DFT results

VS2 (P-3m1), sheet, 1 layer | DFT-LDA | density of electronic states g(E) within roughly 0.2 eV on either side of the Fermi level: 0.787 states/eV per atom